DFT results

a-In-Ti-O (In:Ti = 5:1) containing an H_i defect by HISS (remark: a learned potential made the glass; not checked against measurements; leaves out levels buried in the valence band; some of its traps are shallow in r2SCAN, and may ionise in a larger cell) => standard deviation over sites of the filled Kohn-Sham defect level (charge -1, as a hydroxyl beside two trapped electrons) 0.45 eV
V_O filled by one H in amorphous In-Hf-O, In:Hf = 5:1 by HSE06 (relaxed in HSE06) (remark: a learned potential made the glass; not checked against measurements; leaves out levels buried in the valence band; some of its traps are shallow in r2SCAN, and may ionise in a larger cell) => standard deviation over sites of the filled Kohn-Sham defect level (charge -1) 0.36 eV
amorphous aluminum tin zinc oxide (Al:Sn:Zn = 1:2:4 in atomic ratio) with interstitial hydrogen by HSE06 (relaxed in HSE06) (remark: a learned potential made the glass; not checked against measurements; leaves out levels buried in the valence band; some of its traps are shallow in r2SCAN, and may ionise in a larger cell) => standard deviation over sites of the filled Kohn-Sham defect level (charge -1, as a hydroxyl beside two trapped electrons) 0.44 eV
an O vacancy in amorphous In-La oxide (In:La = 5:1) by HISS (remark: a learned potential made the glass; leaves out levels buried in the valence band; some of its traps are shallow in r2SCAN, and may ionise in a larger cell) => standard deviation over sites of the filled Kohn-Sham defect level (charge 0) 0.49 eV
vacant O site in amorphous In–Nb oxide (In:Nb = 5:1) by HSE (remark: a learned potential made the glass; probably too shallow; leaves out levels buried in the valence band; some of its traps are shallow in r2SCAN, and may ionise in a larger cell) => standard deviation over sites of the filled Kohn-Sham defect level (charge 0) 0.35 eV
V_O filled by one H in amorphous In-Sc-O, In:Sc = 5:1 by r²SCAN (remark: a learned potential made the glass; not checked against measurements; leaves out levels buried in the valence band; some of its traps are shallow in r2SCAN, and may ionise in a larger cell) => standard deviation over sites of the filled Kohn-Sham defect level (charge -1) 0.31 eV
O-vacancy defect in a-In-W-Zn-O of metal composition In:W:Zn = 3:1:2 (atomic) by DD-PBE0 (remark: a learned potential made the glass; leaves out levels buried in the valence band; some of its traps are shallow in r2SCAN, and may ionise in a larger cell) => standard deviation over sites of the filled Kohn-Sham defect level (charge 0) 0.54 eV